Computed values

At the PBEsol on r²SCAN geometries level, dissolved W in Al1 Mo3 [Pm-3n, No. 223] (rich limits from the elemental reference phases or the onset of spontaneous vacancy formation, neglecting secondary compound phases) (remark: the same calculation in r2SCAN missed its lab check) shows an equilibrium activation energy for diffusion by the Mo vacancy mechanism, relative to its most stable site (Mo-rich limit) of 6.82 eV and an equilibrium activation energy for diffusion by the Mo vacancy mechanism, relative to its most stable site (Al-rich limit) of 6.51 eV.
At the PBEsol on r²SCAN geometries level, dissolved Ti in Mo2C [Pbcn] (rich limits set by the pure elements or spontaneous vacancies, ignoring other compounds) (remark: the same calculation in r2SCAN missed its lab check) shows an equilibrium activation energy for diffusion by the Mo vacancy mechanism, relative to its most stable site (Mo-rich limit) of 5.70 eV and an equilibrium activation energy for diffusion by the Mo vacancy mechanism, relative to its most stable site (C-rich limit) of 5.40 eV.
According to DFT-r2SCAN, dissolved Mn in C1 Mo1 [P-6m2, No. 187] (rich limits from the elemental reference phases or the onset of spontaneous vacancy formation, neglecting secondary compound phases) (remark: this method missed its lab check) has an equilibrium activation energy for diffusion by the Mo vacancy mechanism, relative to its most stable site (Mo-rich limit) of 8.66 eV, an equilibrium activation energy for diffusion by the C vacancy mechanism, relative to its most stable site (Mo-rich limit) of 6.97 eV, an equilibrium activation energy for diffusion by the Mo vacancy mechanism, relative to its most stable site (C-rich limit) of 8.23 eV and an equilibrium activation energy for diffusion by the C vacancy mechanism, relative to its most stable site (C-rich limit) of 8.25 eV.
At the DFT-r2SCAN level, dissolved W in Mo3Si [Pm-3n] (rich limits set by the pure elements or spontaneous vacancies, ignoring other compounds) (remark: this method missed its lab check; this route is in doubt) shows an equilibrium activation energy for diffusion by the Mo vacancy mechanism, relative to its most stable site (Mo-rich limit) of 5.48 eV and an equilibrium activation energy for diffusion by the Mo vacancy mechanism, relative to its most stable site (Si-rich limit) of 5.04 eV.